Simulation summary

orthorhombic ordered Mg0.5Zn0.5VO3 in Amm2 was studied in HSE (remark: doubtful: it includes the strain energy of another functional's geometry), where its energy of mixing from MgVO3 and ZnVO3 in the Cmcm structure equals -0.591 meV/atom.